First-principles data

monoclinic Ga<sub>4</sub>InAlP<sub>4</sub>As<sub>2</sub> in #8 by PBEsol => bulk elastic modulus 76 GPa
rhombohedral GeSb<sub>2</sub>SeTe<sub>3</sub> in #160, neutral Sb<sub>i</sub> defect, supercell of 28 atoms by PBE => displacement d<sub>max</sub> of the most displaced host atom 0.743 Å
cubic AlIr<sub>3</sub> in #221, neutral Al<sub>Ir</sub> defect, supercell of 32 atoms by LDA => density of states within about 0.4 eV of the Fermi energy 0.928 states/eV per atom
rhombohedral BiSbSe<sub>2</sub>Te in #160, 2D slab, 2L by PBE+D3(BJ) => cleavage energy 0.4 J m⁻²